Simulation summary

We ran LDA on a slab model of the (001) surface of YN (thickness of about 7 Å, with substitution of the outermost Y by In) and found that its computed electronic band gap is 0.00 eV.